## Zr$_3$Fe$_2$Ni in I4/mmm, tetragonal
PBEsol results
formation energy: -0.27 eV per atom

## CrPt in Pmma, orthorhombic
LDA results
remark: not the ground state; doubtful
lowest optical phonon at the zone centre (negative if imaginary): 87.54 cm⁻¹

## cinnabar CdTe in P3121
PBEsol results
lattice constant a: 4.513 Å
lattice constant c: 10.22 Å
density: 6.632 g/cm³
mean distance to the nearest neighbour: 2.825 Å
shortest distance from Cd to its first shell of neighbours: 2.825 Å
longest distance from Cd to its first shell of neighbours: 2.830 Å
experimental value: CdTe (F-43m): density 5.85 g/cm³ (300 K)

## PbGe$_3$C$_2$ in P3m1, trigonal
HSE06 results
remark: doubtful: it includes the strain energy of another functional's geometry
formation energy: 0.86 eV per atom

## Ba6SiGeO2 in I-42m, -1.5% uniaxial strain along [110]
r²SCAN results
lattice constant a: 7.520 Å
lattice constant c: 10.82 Å
density: 5.193 g/cm³
mean distance to the nearest neighbour: 2.851 Å
shortest distance from Ge to its first shell of neighbours: 3.424 Å
longest distance from Ge to its first shell of neighbours: 3.760 Å

## epsilon1-tricopper germanide in Pmmn, orthorhombic, ε$_{biax}$ = -1% in the (001) plane
PET-MAD-S 1.6 (machine-learned potential) results
energy relative to the unstrained cell: 1.376 meV/atom
mean in-plane stress, positive in tension: -1.819 GPa

## Hf$_2$TaTiO$_8$ in C222, orthorhombic
LDA results
density of states within about 0.4 eV of the Fermi level: 0.395 states/eV per atom
spin polarisation near the Fermi level: 55.06 %
largest spin moment on one atom: 0.576 μB

## Nb$_5$Ir$_4$Pd in P4/mmm, tetragonal
r²SCAN results
lattice constant a: 2.852 Å
lattice constant c: 19.58 Å
density: 13.97 g/cm³
mean distance to the nearest neighbour: 2.792 Å
shortest distance from Ir to its first shell of neighbours: 2.769 Å
longest distance from Ir to its first shell of neighbours: 2.852 Å